Computed values

Compound & Space group & Functional & Remark & Result \\
\hline
WSeTe/InSe heterobilayer & - & r²SCAN+rVV10 & - & binding energy 14.3 meV/Å²; spacing 3.72 Å; interface dipole -0.100 eV \\
orthorhombic AlTaO$_{4}$ & Pbcn, no. 60 & r²SCAN & - & net moment 0.00 μB/atom \\
amorphous B0.7Y0.3O1.5 on GaN & - & r²SCAN & a learned potential made the glass & insulator density 3.01 g/cm³; insulator's optical permittivity 2.67 \\
SrBr$_{2}$(001)/SiO$_{2}$(001) [P4$_{1}$2$_{1}$2] & - & r²SCAN+rVV10 & - & shortest distance across 2.23 Å \\
hexagonal Co(10$\bar{1}$1)/Si$_{2}$N$_{2}$O(010) & - & r²SCAN+rVV10 & - & shortest distance across 1.97 Å; interface dipole -0.345 eV \\
Au(111)/Bi$_{2}$O$_{2}$Te(101), lattice match 3 & - & r²SCAN+rVV10 & this method failed a lab check: work of separation & work of separation 0.947 J/m² \\
trigonal TbAl$_{2}$Ge$_{2}$ & P$\bar{3}$m1, no. 164 & r²SCAN+rVV10 & - & work of adhesion to Al(111) by r2SCAN+rVV10 1.38 J/m²; energy of the interface with Al(111) by r2SCAN+rVV10 0.62 J/m²; wetting ratio with Al(111) by r2SCAN+rVV10 0.627 \\
Fm-3m MgO(100) on P63/mmc AgCoO2(0001), fit 2 & - & r²SCAN+rVV10 & - & work of separation 0.741 J/m²; shortest distance across 2.21 Å; interface dipole -2.10 eV \\
YSb(100)/In$_{4}$Se$_{3}$(010) & - & r²SCAN+rVV10 & - & shortest distance across 2.97 Å; interface dipole -0.398 eV \\
ScPt(110)/Tm$_{2}$O$_{2}$S(0001) & - & r²SCAN+rVV10 & - & shortest distance across 2.08 Å; interface dipole 0.696 eV \\
Au(111) on top of BaSiN$_{2}$(010) & - & r²SCAN+rVV10 with HSE06 band edges & this method failed a lab check: a barrier's change between two metals on one substrate & electron barrier 3.71 eV; hole barrier 0.426 eV \\
Si$_{2}$N$_{2}$O(100)/CuInSe$_{2}$(101), lattice match 2 & - & r²SCAN+rVV10 & - & work of separation 1.89 J/m²; shortest distance across 2.06 Å; interface dipole 2.64 eV \\
Mo(110)/NiGe(101) & - & r²SCAN+rVV10 & - & work of separation 4.16 J/m²; shortest distance across 2.40 Å; contact potential 0.0716 eV \\
Im-3m Li(100) on Fm-3m ScS(100), fit 2 & - & r²SCAN+rVV10 & - & work of separation 0.809 J/m²; shortest distance across 2.27 Å; contact potential 0.241 eV \\
PbSn/amorphous ZrO$_{2}$ interface & - & r²SCAN & a learned potential made the glass; this method failed a lab check: effective work function on HfO₂ & effective work function 4.29 eV \\
Pca21 PtGeSe(010) on P-4m2 CdZnTe2(001) [zincblende (100)] & - & r²SCAN+rVV10 & - & work of separation 0.810 J/m²; shortest distance across 2.57 Å; interface dipole 0.650 eV \\
Pm-3m TbHg(100) on I4/mmm Ba2ZrS4(001) & - & r²SCAN+rVV10 with HSE06 band edges & this method failed a lab check: a barrier's change between two metals on one substrate; 4f levels left out & electron barrier -1.17 eV; hole barrier 2.54 eV \\
Pt(100)/B$_{4}$C(010) & - & r²SCAN+rVV10 & - & shortest distance across 1.99 Å \\
In(110) on top of Bi$_{2}$MgO$_{6}$(110) & - & r²SCAN+rVV10 with HSE06 band edges & this method failed a lab check: a barrier's change between two metals on one substrate & electron barrier -1.26 eV; hole barrier 2.33 eV \\
TaO$_{2}$(100) on top of MgCN$_{2}$(01$\bar{1}$2) & - & r²SCAN+rVV10 with HSE06 band edges & this method failed a lab check: a barrier's change between two metals on one substrate & electron barrier 1.81 eV; hole barrier 3.22 eV \\
amorphous Hf0.7Sc0.3O1.85 on GaN & - & r²SCAN with hybrid band edges & a learned potential made the glass; this method failed a lab check: barrier for electrons & electron barrier 1.94 eV \\
Bi(0001) on Y2Si2O7(110) (thortveitite structure) & - & r²SCAN+rVV10 & - & spacing 2.65 Å \\
Au(100)/HgCdTe$_{2}$(001) [zincblende (100)] & - & r²SCAN+rVV10 & - & shortest distance across 2.80 Å; interface dipole 0.813 eV \\
orthorhombic Pt$_{2}$PdSi & Cmcm, no. 63 & r²SCAN & - & volume 14.8 Å³/atom \\